Within r²SCAN+rVV10//PBE0-D3(BJ), the gas-phase reaction AlH2(iPr-amd) → AlH2(CH3CH(CH3)NC(CH3)NCHCH3) + CH3 (iPr-amd: N,N'-diisopropylacetamidinate) (remark: not checked against measurements; a structure keeps a stray imaginary mode) is found to have a ΔH_298K of reaction of 284.6 kJ mol⁻¹.